φ-Mn3Al10 (10-10) | DFT (r2SCAN) | specific surface energy 1.37 J m-2